TaGe (P2_13), Sn substituting for Ge (Sn_Ge), 1 of 16 replaced
functional: LDA
DOS within ~0.4 eV of E_F: 0.398 states/eV per atom

TiAlN (I-4m2)
functional: LDA
remark: doubtful: the average over energy may be far from the value at the Fermi level itself, and can even change the other way
DOS within ~0.4 eV of E_F: 0.591 states/eV per atom

Ti5Nb2C6N (P1), neutral N-on-C antisite (site 4 of 6), 28-atom cell
functional: HSE06
DOS within ~0.4 eV of E_F: 0.237 states/eV per atom

VPt3 (Pm-3m), Mg substituting for Pt, 8.33% Mg
functional: HSE06
DOS within ~0.4 eV of E_F: 0.332 states/eV per atom
spin polarization around the Fermi energy: 36.11 %
total magnetization of the cell: 7.152 μB
largest on-site spin moment: 1.877 μB

La2RhSi3 (P6/mmm), neutral N interstitial (N_i), 24 atoms per supercell
functional: PBEsol
DOS within ~0.4 eV of E_F: 0.424 states/eV per atom

aluminum (Al) (I4/mmm)
functional: M11-L
remark: doubtful
DOS within ~0.4 eV of E_F: 0.364 states/eV per atom

MgInAl (I4mm)
functional: r²SCAN+D3(BJ)
DOS within ~0.4 eV of E_F: 0.423 states/eV per atom

Cu3AsS4 (Pmn21)
functional: r2SCAN
DOS within ~0.4 eV of E_F: 0.115 states/eV per atom

ZrNbGa (I4/mmm), Cd substituting for Ga (Cd_Ga), 1 of 10 replaced
functional: r²SCAN+SOC
DOS within ~0.4 eV of E_F: 0.763 states/eV per atom

Hf4Zr2MnZn5 (Cm)
functional: r²SCAN+rVV10
DOS within ~0.4 eV of E_F: 0.458 states/eV per atom

Ta6W5Mo (Immm), neutral Ta vacancy (next to 2 Mo and 6 W), 24-atom cell
functional: r2SCAN
DOS within ~0.4 eV of E_F: 0.807 states/eV per atom

Ca2Cu3O5 (Cmmm)
functional: MS-PBEl
DOS within ~0.4 eV of E_F: 0.252 states/eV per atom

Hf2ZrTiN4 (P4/mmm), C substituting for N (C_N) (next to 4 Hf and 2 Zr), 1 of 16 replaced
functional: PBEsol
DOS within ~0.4 eV of E_F: 0.371 states/eV per atom

TiNbSi4 (C2/m)
functional: r²SCAN+D3(BJ)
DOS within ~0.4 eV of E_F: 0.374 states/eV per atom

pyrite-type iridium oxide, C substituting for O (C_O), 1 of 16 replaced
functional: PBEsol
DOS within ~0.4 eV of E_F: 0.567 states/eV per atom

full-Heusler MnRu2Sb, Co substituting for Mn (Co_Mn), 1 of 8 replaced
functional: LDA
DOS within ~0.4 eV of E_F: 0.682 states/eV per atom
spin polarization around the Fermi energy: 56.67 %
total magnetization of the cell: 30.12 μB
largest on-site spin moment: 3.281 μB